Task: estimate the r2SCAN+rVV10 result for a slab model of the antipolar orthorhombic Pbca Hf$_{0.5}$Zr$_{0.5}$O$_{2}$ (100) surface (free-standing, 6 cation layers) (indexed on a 10.0 × 5.2 × 5.1 Å cell, Hf and Zr in alternate planes, with 2 × (O replaced by 2 F) on each face per 27 Å² cell) (remark: not checked against measurements).
Answer: effective coordination number in cation layer 1 from the surface, averaged over both faces 6.7, effective coordination number in cation layer 2 from the surface, averaged over both faces 6.5 and effective coordination number in cation layer 3 from the surface, averaged over both faces 6.8

Q: What does r2SCAN+rVV10 give for a freestanding HfO$_{2}$ membrane with (011) faces and 8 cation layers, derived from the monoclinic P21/c polymorph (with 3 NH3 taken up on each face per 37 Å² cell) (remark: not checked against measurements; sensitive to the arrangement of H)?
A: The effective coordination number (ECN) in cation layer 1, counting from the face with higher E$_{vac}$ is 6.7, the effective coordination number (ECN) in cation layer 2, counting from the face with higher E$_{vac}$ is 6.8, the effective coordination number (ECN) in cation layer 3, counting from the face with higher E$_{vac}$ is 6.8, the effective coordination number (ECN) in cation layer 4, counting from the face with higher E$_{vac}$ is 6.7, the effective coordination number (ECN) in cation layer 5, counting from the face with higher E$_{vac}$ is 6.7 and the effective coordination number (ECN) in cation layer 6, counting from the face with higher E$_{vac}$ is 6.7.

Task: estimate the r2SCAN+rVV10 result for a free-standing (110) film of 8 cation layers cut from monoclinic (P21/c) ZrO2 (with 1 × (3 O replaced by 2 N) on each face per 39 Å² cell) (remark: not checked against measurements).
Answer: effective coordination number in cation layer 1 from the surface, averaged over both faces 4.8, effective coordination number in cation layer 2 from the surface, averaged over both faces 5.9, effective coordination number in cation layer 3 from the surface, averaged over both faces 6.8 and effective coordination number in cation layer 4 from the surface, averaged over both faces 6.6